First-principles data

Calculations on the gas-phase protolysis RuCp2 + HI → RuCpI + CpH with ωB97X-D3(BJ) yield an activation entropy at 298 K and 1 bar (from separated reactants, singlet path) of -128.2 J/(mol K) and a zero-point contribution to the activation enthalpy (from separated reactants, singlet path) of 11.3 kJ/mol.

Calculations on initially clean Ge(100)-p(2×2) with buckled dimers after adsorption of 1.6 O atoms per nm² (1.28 nm² cell) with r²SCAN+rVV10 (remark: a rebuilt layer, which a real surface needn't reach) yield a mean Bader charge (added O bonded to 3 Ge, with at least one of those over 0.6 Å above it) of -1.31 e and a mean O-Ge bond length (added O bonded to 3 Ge, with at least one of those over 0.6 Å above it) of 1.908 Å.